ScPb2BiO6 (Pmm2) | DFT-r2SCAN | calculated band gap: 0.22 eV
K₅TeCl₃ (No. 189) | revPBE | calculated band gap: 0.69 eV
SnPbSi₆ (No. 160) | LAK (remark: doubtful: the gap is so narrow that the bands may be crossed or inverted) | calculated band gap: 0.11 eV
gaspéite (nickel carbonate) | DFT-r2SCAN (remark: not the ground state) | calculated band gap: 2.39 eV